ordered Sn0.25Ge0.5625Si0.1875 in P3m1
functional: MS2
remark: doubtful: it includes the strain energy of another functional's geometry
formation energy: 0.11 eV/atom

Al3Co in Pm-3m
functional: DFT-PBEsol
remark: without LO-TO splitting
highest zone-center phonon: 409 cm-1

ordered Sn0.1Si0.4Ge0.5 in Imm2, +1% (001) biaxial strain
functional: DFT (LDA)
calculated band gap: 0.25 eV

CoPtNi in P3m1
functional: MACE-MPA-0 (machine-learned potential)
shear modulus (Hill average): 99.33 GPa
Young's modulus (Hill average): 258.4 GPa
elastic constant C11: 386.7 GPa
elastic constant C12: 163.4 GPa
elastic constant C13: 127.1 GPa
elastic constant C33: 346.2 GPa

ordered Ge0.5Si0.5O2 in Pmma
functional: rigid-ion Morse (force field)
volume: 18.9 Å³/atom

NaAgTe in Pnma, at p = 8 GPa
functional: HSE06@PBE
calculated smallest direct gap: 1.480 eV

TiMoS4 in Pm
functional: GFN1-xTB (tight binding)
volume: 17.4 Å³/atom

PtCuAl3 in I4mm
functional: DFT-PBEsol
formation energy: -0.42 eV/atom